DFT results

Ag1 Cd2 Ga1 Te4 (I-42m) | r²SCAN+rVV10 | atomic volume 32.3 Å^3/atom